LiFeGeO4 (Pc, monoclinic); r2SCAN+U; density: 3.65 g/cc; formation energy ΔEcp relative to the most competing phases: 60 meV/atom
IrN2O7 (P1, triclinic); r2SCAN+rVV10; density: 4.52 g/cc; formation energy ΔEcp relative to the most competing phases: 28 meV/atom; cohesion energy: 4.13 eV/atom; density of states at the Fermi level: 0.17 per eV per atom
Cu2Ge2O5 (P2/m, monoclinic); r2SCAN meta-GGA; density: 6.07 g/cc; formation energy ΔEcp relative to the most competing phases: 62 meV/atom; cohesion energy: 4.63 eV/atom
La2BeAlGeSi (P63mc, hexagonal); r2SCAN meta-GGA; density: 5.16 g/cc; formation energy ΔEcp relative to the most competing phases: 7 meV/atom; cohesion energy: 4.68 eV/atom; density of states at the Fermi level: 0.37 per eV per atom
nickel zirconium oxide (Ni2ZrO4) (P1, triclinic); r2SCAN+U; density: 5.94 g/cc; formation energy ΔEcp relative to the most competing phases: 99 meV/atom
Ba6Si2OS (C2/m, monoclinic); r2SCAN+rVV10; density: 4.54 g/cc; formation energy ΔEcp relative to the most competing phases: 147 meV/atom; cohesion energy: 4.10 eV/atom; density of states at the Fermi level: 0.13 per eV per atom
silver gallium arsenide (AgGa2As) (P1, triclinic); r2SCAN+rVV10; density: 6.69 g/cc; formation energy ΔEcp relative to the most competing phases: 40 meV/atom; cohesion energy: 3.26 eV/atom; density of states at the Fermi level: 0.17 per eV per atom
Bi2S6O21 (P-1); r2SCAN+rVV10; density: 4.16 g/cc; formation energy ΔEcp relative to the most competing phases: -39 meV/atom; cohesion energy: 4.29 eV/atom
cubic pyrochlore Ca2Os2O7; r2SCAN meta-GGA; density: 7.07 g/cc; formation energy ΔEcp relative to the most competing phases: 8 meV/atom; cohesion energy: 5.67 eV/atom
zinc tungsten oxide (ZnWO3) (Fddd, orthorhombic); r2SCAN+U; density: 8.33 g/cc; formation energy ΔEcp relative to the most competing phases: 94 meV/atom
rock-salt lead polonide; r2SCAN+rVV10; density: 9.54 g/cc; formation energy ΔEcp relative to the most competing phases: -143 meV/atom; cohesion energy: 3.11 eV/atom [measured: density = 9.6 g/cm³ (halite)]
BaZnW2Te6 (P2); r2SCAN meta-GGA; density: 6.75 g/cc; formation energy ΔEcp relative to the most competing phases: 68 meV/atom; cohesion energy: 3.85 eV/atom; density of states at the Fermi level: 0.12 per eV per atom
intermetallic Co3Zn (Pm-3m, cubic); r2SCAN meta-GGA; density: 8.80 g/cc; formation energy ΔEcp relative to the most competing phases: 94 meV/atom; cohesion energy: 3.85 eV/atom; density of states at the Fermi level: 0.93 per eV per atom
VRhGa2 (Fm-3m); r2SCAN meta-GGA; density: 8.68 g/cc; formation energy ΔEcp relative to the most competing phases: 21 meV/atom; cohesion energy: 4.45 eV/atom; density of states at the Fermi level: 0.36 per eV per atom
IrSi (P213); r2SCAN meta-GGA; density: 13.81 g/cc; formation energy ΔEcp relative to the most competing phases: 131 meV/atom; cohesion energy: 6.50 eV/atom; density of states at the Fermi level: 0.07 per eV per atom [measured: IrSi (MnP type, Pnma): density = 13.067 g/cm³ (X-ray density)]
protactinium carbide (Pa3C4) (I-43d, cubic); r2SCAN meta-GGA; density: 11.85 g/cc; formation energy ΔEcp relative to the most competing phases: 325 meV/atom; cohesion energy: 7.25 eV/atom; density of states at the Fermi level: 0.88 per eV per atom
scandium rhodium boride (Sc3RhB2) (Pmmm, orthorhombic); r2SCAN meta-GGA; density: 4.88 g/cc; formation energy ΔEcp relative to the most competing phases: 83 meV/atom; cohesion energy: 5.72 eV/atom; density of states at the Fermi level: 0.37 per eV per atom
intermetallic Ba3V4Ag3 (C2/m, monoclinic); r2SCAN meta-GGA; density: 5.74 g/cc; formation energy ΔEcp relative to the most competing phases: 61 meV/atom; cohesion energy: 3.44 eV/atom; density of states at the Fermi level: 0.83 per eV per atom
WOCl3 (tungsten oxytrichloride) (P-421m, tetragonal); r2SCAN+U+rVV10; density: 4.58 g/cc; formation energy ΔEcp relative to the most competing phases: -19 meV/atom
rock-salt SnTe (Fm-3m); r2SCAN+rVV10; density: 6.46 g/cc; cohesion energy: 3.27 eV/atom; density of states at the Fermi level: 0.002 per eV per atom [measured: density = 6.45 g/cm³ (298 K), cohesive energy = 568 kJ/mol (heats of formation)]
In2SbTe2 (P-3m1, trigonal); r2SCAN+rVV10; density: 5.77 g/cc; formation energy ΔEcp relative to the most competing phases: 119 meV/atom; cohesion energy: 2.85 eV/atom; density of states at the Fermi level: 0.25 per eV per atom
intermetallic ThZr5Ni2 (Amm2, orthorhombic); DFT (PBEsol); density: 8.27 g/cc; formation energy ΔEcp relative to the most competing phases: 42 meV/atom; density of states at the Fermi level: 1.28 per eV per atom
calcium palladium oxide (CaPdO2) (Cmcm, orthorhombic); r2SCAN meta-GGA; density: 5.17 g/cc; cohesion energy: 4.85 eV/atom
intermetallic Zr2Mn5Sn3 (I4/mmm, tetragonal); r2SCAN meta-GGA; density: 7.16 g/cc; formation energy ΔEcp relative to the most competing phases: 13 meV/atom; cohesion energy: 4.00 eV/atom; density of states at the Fermi level: 0.44 per eV per atom
CsLiFeCrV2O9 (P21/m); r2SCAN meta-GGA; density: 3.65 g/cc; formation energy ΔEcp relative to the most competing phases: 18 meV/atom; cohesion energy: 5.40 eV/atom
rhodium indium antimonide (RhInSb2) (Cmce, orthorhombic); r2SCAN+rVV10; density: 8.75 g/cc; formation energy ΔEcp relative to the most competing phases: 153 meV/atom; cohesion energy: 3.79 eV/atom; density of states at the Fermi level: 0.31 per eV per atom
ScNiZn3Bi4 (P1); r2SCAN+rVV10; density: 8.89 g/cc; formation energy ΔEcp relative to the most competing phases: 69 meV/atom; cohesion energy: 2.92 eV/atom; density of states at the Fermi level: 0.26 per eV per atom
copper gallium germanide (Cu2GaGe) (P3m1, trigonal); r2SCAN meta-GGA; density: 7.27 g/cc; formation energy ΔEcp relative to the most competing phases: 48 meV/atom; cohesion energy: 3.67 eV/atom; density of states at the Fermi level: 0.18 per eV per atom
tantalum molybdenum oxide (TaMo2O6) (P42nm, tetragonal); r2SCAN+U; density: 7.30 g/cc; formation energy ΔEcp relative to the most competing phases: 16 meV/atom
ScGaSiO5 (P-1, triclinic); r2SCAN meta-GGA; density: 4.11 g/cc; formation energy ΔEcp relative to the most competing phases: 64 meV/atom; cohesion energy: 6.17 eV/atom
nickel palladium silicide (NiPdSi) (P-62m, hexagonal); r2SCAN meta-GGA; density: 8.60 g/cc; formation energy ΔEcp relative to the most competing phases: 41 meV/atom; cohesion energy: 5.08 eV/atom; density of states at the Fermi level: 0.23 per eV per atom
copper indium phosphide (Cu6InP3) (Pmm2, orthorhombic); r2SCAN+rVV10; density: 6.42 g/cc; formation energy ΔEcp relative to the most competing phases: 35 meV/atom; cohesion energy: 3.91 eV/atom; density of states at the Fermi level: 0.30 per eV per atom